Simulation summary

[HISS] interstitial H in amorphous In-Ga-Zn oxide (In:Ga:Zn = 2:3:1), mean over samples (remark: a learned potential made the glass; not checked against measurements; some of its traps are shallow in r2SCAN, and may ionise in a larger cell): energy of the conduction band minimum relative to the (+1/-1) transition level, between each charge state's most favourable site = -0.24 eV
[ωB97M-V/SMD//B3LYP-D4 with no outer waters] formation of [Al(C₃H₇NO₂)(OH)(H₂O)₄]²⁺ from [Al(H₂O)₆]³⁺ and C₃H₆NO₂⁻ in aqueous solution with release of H₂O, ligand, in any protonation state: β-alaninate (remark: this method missed its lab check; the method's mean absolute error on like measurements is 8.1 log units): lg K for complex formation at 25 °C = 21.6, ΔG° of reaction at 25 °C = -123.1 kJ/mol